{"compound": "amorphous InGaZnO4 with one O atom replaced by F", "system": "mean over sites, E_F = E_CBM, vs. ½F2 and ½O2", "method": "DD-PBE0", "remark": "a learned potential made the glass; not checked against measurements; some sites trap no further electrons", "formation energy of the defect in the +1 charge state [eV]": -0.43}